Computed values

Crystal; System; Method; Remark; Result
(111) surface of TiN with a full oxygen overlayer where the next nitrogen layer would lie and hydrogen on every third oxygen atom; O atom (bonded to 2 O, and to Ti of the surface) of intact adsorbed O3, coverage 1.08 per nm²; r2SCAN ΔSCF on r2SCAN+rVV10 geometries; "its lab check passed, but had no case like this; an idealized termination; at best metastable, as a reacted form is lower; a bond of the surface opens"; Fermi-referenced O 1s XPS binding energy calibrated to a single measured peak 534.06 eV
bare (0001)-oriented cobalt surface; O atom (bonded to O, and to Co of the surface) of intact adsorbed O2, coverage 1.19 per nm²; r2SCAN ΔSCF on r2SCAN+rVV10 geometries; at best metastable, as a reacted form is lower; Fermi-referenced O 1s XPS binding energy calibrated to a single measured peak 529.94 eV
a-SiO2 with OH coverage of 4.1 nm⁻²; "surface O atom (bonded to Si, and to Hf of the adsorbate; accepting an H bond from O; 0.6 Å below the adsorbate-free surface's top heavy atom; one of 2 alike) beside the adsorbed product of the step O-H* + O-Hf(C5H5)(NMe2)2* → (O)2Hf(C5H5)(NMe2)* + HNMe2 (earlier: HfCp(NMe2)3 binds at O-H and loses NMe2 as HNMe2), coverage 0.69 per nm²"; PBEsol ΔSCF on r2SCAN+rVV10 geometries; "its lab check passed, but had no case like this; one small patch, and a learned potential made the glass; the surface is metastable, as it has a lower form; the product may have lower forms"; "O 1s core ionization energy (relative to the vacuum level of the surface with no adsorbate, calibrated using one experimental peak) 537.26 eV; O 1s binding energy shift relative to the substrate peak -0.91 eV"
hydroxylated m-HfO2(-111) with terminal and bridging OH coverages of 2.3 and 2.3 nm⁻²; "O atom (bonded to H and C, and to Hf of the surface; donating an H bond to O) of intact adsorbed iPrOH, coverage 0.76 per nm²"; r2SCAN ΔSCF on r2SCAN+rVV10 geometries; its lab check passed, but had no case like this; "O 1s core ionization energy (relative to the vacuum level of the surface with no adsorbate, calibrated using one experimental peak) 537.62 eV; O 1s binding energy shift relative to the substrate peak 2.42 eV; ΔBE_initial(O 1s) vs. substrate peak 1.13 eV; final-state component of the O 1s CLS (referenced to the substrate line) 1.29 eV"
β-Si3N4(10-10) surface with 4.5 NH2 and 4.5 NH groups per nm²; "O atom (bonded to N and Si of the surface; accepting 2 H bonds from N) of reacted atomic O (turned into H2NO (with NH2 from the slab, on Si)), coverage 0.76 per nm²"; HSE06 ΔSCF on r2SCAN+rVV10 geometries; "its lab check passed, but had no case like this; other products may be lower"; O 1s core ionization energy (relative to the vacuum level of the surface with no adsorbate, calibrated using one experimental peak) 536.87 eV
fluorinated wurtzite ZnO(10-10), with 11.9 F per nm²; "O atom (in CHO2; bonded to C, and to Zn of the surface) of reacted HCOOH (split into CHO2 (on Zn) and H (on O)), coverage 0.75 per nm²"; r2SCAN ΔSCF on r2SCAN+rVV10 geometries; "its lab check passed, but had no case like this; the surface is metastable, as it has a lower form; other products may be lower"; "O 1s core ionization energy (relative to the vacuum level of the surface with no adsorbate, calibrated using one experimental peak) 538.77 eV; O 1s binding energy shift relative to the substrate peak 1.60 eV; ΔBE_initial(O 1s) vs. substrate peak 0.08 eV; final-state component of the O 1s CLS (referenced to the substrate line) 1.52 eV"
Mo(110), with half a layer of O in threefold hollows (2×1); O atom (bonded to H and C, and to 2 Mo of the surface) of intact adsorbed BuOH, coverage 0.89 per nm²; RPBE ΔSCF on r2SCAN+rVV10 geometries; its lab check passed, but had no case like this; Fermi-referenced O 1s XPS binding energy calibrated to a single measured peak 533.59 eV
hydroxylated α-Al2O3(0001), with 15.3 bridging OH per nm²; "surface O atom (bonded to H and Al, and to Si of the adsorbate; donating 2 H bonds to O; 0.3 Å above the adsorbate-free surface's top heavy atom) beside intact adsorbed SiH2Cl2, coverage 0.73 per nm²"; r2SCAN ΔSCF on r2SCAN+rVV10 geometries; "its lab check passed, but had no case like this; a bond of the surface opens"; "O 1s core ionization energy (relative to the vacuum level of the surface with no adsorbate, calibrated using one experimental peak) 537.06 eV; O 1s binding energy shift relative to the substrate peak 2.82 eV; ΔBE_initial(O 1s) vs. substrate peak 2.42 eV; final-state component of the O 1s CLS (referenced to the substrate line) 0.40 eV"
bare β-Ga2O3(010); "surface O atom (bonded to 4 Ga; 1.6 Å below the adsorbate-free surface's top heavy atom) beside reacted EtSH (split into C2H5S (on Ga) and H (on O)), coverage 0.73 per nm²"; PBEsol ΔSCF on r2SCAN+rVV10 geometries; "its lab check passed, but had no case like this; the surface is metastable, as it has a lower form; other products may be lower"; "O 1s core ionization energy (relative to the vacuum level of the surface with no adsorbate, calibrated using one experimental peak) 536.90 eV; O 1s binding energy shift relative to the substrate peak 0.48 eV"
TiN(001)/m-HfO2(010)/TiN(001) (+3.7 O/nm²); "O atom (bonded to 1 Al at 1.84 Å and 2 Hf at 2.04 to 2.22 Å; bonded to the added Al; 2.0 Å into the monoclinic HfO2(010) from the electrode's outer plane) at Al on Ti's site (in the electrode's outer plane) in a stack"; r2SCAN ΔSCF; "atoms' shifts narrowly missed their lab check; one small model of the interface; the oxide's binding energies are probably too high"; XPS binding energy of O 1s with respect to the Fermi level, calibrated to a single experimental line 530.68 eV
hydroxylated monoclinic ZrO2(-111), with 4.5 bridging OH per nm²; "surface O atom (bonded to H, O and Zr; donating an H bond to F; 0.2 Å above the adsorbate-free surface's top heavy atom) beside reacted F2 (split into 2 × F (on Zr)), coverage 0.75 per nm²"; r2SCAN ΔSCF on r2SCAN+rVV10 geometries; "its lab check passed, but had no case like this; other products may be lower; less sure, as electrons probably drifted into a level that the hole pulls down"; "O 1s core ionization energy (relative to the vacuum level of the surface with no adsorbate, calibrated using one experimental peak) 538.55 eV; O 1s binding energy shift relative to the substrate peak 3.88 eV; final-state component of the O 1s CLS (referenced to the substrate line) 0.81 eV"
a-InGaZnO4 with OH coverage of 6.9 nm⁻²; "O atom (bonded to H and C, and to Ga of the surface; donating an H bond to O) of intact adsorbed EtOH, coverage 0.86 per nm²"; r2SCAN ΔSCF on r2SCAN+rVV10 geometries; "its lab check passed, but had no case like this; one small patch, and a learned potential made the glass; the surface is metastable, as it has a lower form"; "O 1s core ionization energy (relative to the vacuum level of the surface with no adsorbate, calibrated using one experimental peak) 537.50 eV; O 1s binding energy shift relative to the substrate peak 2.95 eV; ΔBE_initial(O 1s) vs. substrate peak 1.41 eV; final-state component of the O 1s CLS (referenced to the substrate line) 1.54 eV"
Mo(110)/a-Al2O3/Mo(110) MIM structure with 6.2 added oxygen atoms per nm²; "O atom (bonded to 1 Al at 1.83 Å and 4 Mo at 2.21 to 2.54 Å; 1.2 Å outside the electrode's outer plane) in a stack"; r2SCAN ΔSCF; "atoms' shifts narrowly missed their lab check; one small model of the interface; the stack has a lower, rebuilt form; the oxide's binding energies are probably too high"; XPS binding energy of O 1s with respect to the Fermi level, calibrated to a single experimental line 530.89 eV
Ru(0001), with a quarter layer of O in hcp hollows (2×2); O atom (bonded to 2 H, and to Ru of the surface) of intact adsorbed H2O, coverage 0.99 per nm²; PBEsol ΔSCF on r2SCAN+rVV10 geometries; -; Fermi-referenced O 1s XPS binding energy calibrated to a single measured peak 533.54 eV
H–Si(110) (one Si–H bond per top-layer atom); "O atom (in C5H9O2; bonded to C, and to Si of the surface; accepting an H bond from O) of reacted acetylacetone (enol) (turned into C5H9O2 (with H from the slab, on Si)), coverage 0.80 per nm²"; HSE06 ΔSCF on r2SCAN+rVV10 geometries; other products may be lower; O 1s core ionization energy (relative to the vacuum level of the surface with no adsorbate, calibrated using one experimental peak) 536.15 eV
metal-insulator-metal structure with Ru(0001) electrodes and an amorphous Al2O3 dielectric; "O atom (bonded to 3 Al at 1.76 to 1.89 Å; 3.7 Å into the amorphous Al2O3 from the electrode's outer plane) in a stack"; LAK ΔSCF on r2SCAN geometries; "atoms' shifts narrowly missed their lab check; one small model of the interface; the stack has a lower, rebuilt form; the oxide's binding energies are probably too high"; XPS binding energy of O 1s with respect to the Fermi level, calibrated to a single experimental line 531.81 eV
gaseous tetraisopropoxohafnium (Hf(OiPr)4); "O atom (bonded to C and Hf; one of 4 alike), isolated molecule"; r2SCAN ΔSCF on r2SCAN+rVV10 geometries; its lab check passed, but lacked some of these elements; "O 1s binding energy (referenced to the vacuum level, calibrated to one measured line) 536.40 eV; ΔEB(O 1s) relative to O bound to 2 H in H2O(g) -3.50 eV; initial-state O 1s chemical shift referenced to O bonded to 2 H atoms in the free H2O molecule -0.90 eV; O 1s BE shift due to final-state effects, referenced to O with 2 bonded H neighbors in H2O vapor -2.60 eV"
Hf0.5Zr0.5O2 (orthorhombic, (100) orientation) on SiO2 (amorphous); mean line of the regular O atoms inside the amorphous SiO2 in a stack; r2SCAN ΔSCF on HSE06 geometries; "one small model of the interface; the alloy is an ordered stand-in; includes this model's interface dipole"; core-level O 1s binding energy (from the valence band maximum of orthorhombic Hf0.5Zr0.5O2, calibrated to one measured line) 529.92 eV
gaseous (3-aminopropyl)triethoxysilane (APTES); "O atom (bonded to C and Si; one of 3 alike), isolated molecule"; HSE06 ΔSCF on r2SCAN+rVV10 geometries; -; "O 1s binding energy (referenced to the vacuum level, calibrated to one measured line) 537.28 eV; ΔEB(O 1s) relative to O bound to 2 H in H2O(g) -2.62 eV"
clean hexagonal La2O3(0001); "surface O atom (bonded to 6 La; 1.9 Å below the adsorbate-free surface's top heavy atom) beside the adsorbed product of the step Hf(NMe2)4 → Hf(NMe2)3* + NMe2*, coverage 0.83 per nm²"; r2SCAN ΔSCF on r2SCAN+rVV10 geometries; "its lab check passed, but had no case like this; the product may have lower forms; a little less sure, as it converged slowly"; O 1s core ionization energy (relative to the vacuum level of the surface with no adsorbate, calibrated using one experimental peak) 532.95 eV
Ir(111)-(2×2) with 0.25 ML of O in fcc sites; O atom (bonded to C, and to Ir of the surface) of intact adsorbed acetone, coverage 0.98 per nm²; r2SCAN ΔSCF on r2SCAN+rVV10 geometries; -; Fermi-referenced O 1s XPS binding energy calibrated to a single measured peak 531.96 eV
hydroxylated anatase TiO2(001), with 4.7 terminal OH per nm²; "surface O atom (bonded to Ti, and to In of the adsorbate; accepting an H bond from O; 0.1 Å below the adsorbate-free surface's top heavy atom) beside the adsorbed product of the step O-H* + InMe3 → O-InMe2* + CH4, coverage 0.78 per nm²"; r2SCAN ΔSCF on r2SCAN+rVV10 geometries; "its lab check passed, but had no case like this; the real surface's full reconstruction is left out; the product may have lower forms"; "O 1s core ionization energy (relative to the vacuum level of the surface with no adsorbate, calibrated using one experimental peak) 535.39 eV; O 1s binding energy shift relative to the substrate peak -0.27 eV; ΔBE_initial(O 1s) vs. substrate peak -0.55 eV; final-state component of the O 1s CLS (referenced to the substrate line) 0.28 eV"
TiN(001)/amorphous ZrO2/TiN(001); "O atom (bonded to 3 Zr at 2.06 to 2.21 Å; 4.3 Å into the amorphous ZrO2 from the electrode's outer plane) in a stack"; PBEsol ΔSCF on r2SCAN geometries; "atoms' shifts narrowly missed their lab check; one small model of the interface; the stack has a lower, rebuilt form; the oxide's binding energies are probably too high"; XPS binding energy of O 1s with respect to the Fermi level, calibrated to a single experimental line 530.95 eV
bare (111)-oriented aluminum surface; O atom (bonded to C, and to Al of the surface) of intact adsorbed acetic acid, coverage 0.91 per nm²; RPBE ΔSCF on r2SCAN+rVV10 geometries; its lab check passed, but had no case like this; Fermi-referenced O 1s XPS binding energy calibrated to a single measured peak 531.06 eV